First-principles data

hafnium silicate in #65, at 5 GPa
functional: GW (G0W0 from PBE)
theoretical minimum direct band gap: 3.816 eV